| Compound | System | Functional | Remark | Out-of-plane electric field in the film (negative if it opposes the polarization) [MV/cm] |
|---|---|---|---|---|
| wurtzite-phase Al$_{0.67}$Sc$_{0.33}$N(0001) layer between two tungsten (110) contacts held at the same potential | 8 cation planes thick, ordered alloy with zigzag chains of the rarer cation, bcc W strained to fit the film, abrupt single-domain model, with 1 N added for each outermost cation at its top interface, polarized away from the top interface | LDA on r2SCAN+rVV10 geometries | not checked against measurements; an electrode reconstructed | -5.6 |